Simulation summary

crystal & space group & system & theory & result \\
\hline
rhombohedral ordered GaSe$_{0.5}$S$_{0.5}$ & #160 & - & PBE+D3(BJ) & formation energy from the elements -0.64 eV/atom \\
trigonal ordered CdS$_{0.5}$Se$_{0.5}$ & #156 & - & PBEsol+U & V/N 26.5 Å³/atom \\
tetragonal Rh$_{2}$LaAs$_{2}$ & #129 & (001) biaxial strain, ε$_{∥}$ = +1.5%, ε$_{⊥}$ = 0 & vdW-DF & DOS within ~0.2 eV of E$_{F}$ 0.865 states/eV per atom; total energy per atom referenced to zero strain 6.502 meV per atom; avg. in-plane stress (+ = tension) 3.132 GPa \\
monoclinic ordered Al$_{0.25}$Ga$_{0.75}$Sb$_{0.75}$As$_{0.25}$ & #8 & - & MACE-MPA-0 (machine-learned potential) & B$_{0}$ 51 GPa \\